DFT results

Ge3Se4 (space group C2/m) by DFT (r2SCAN) -> unit cell dimension a 14.49 Å, b lattice parameter 3.755 Å, c 6.595 Å, calculated density 5.512 g/cm3, nearest-neighbor distance averaged over all atoms 2.635 Å, conventional unit cell angle β 116.3 deg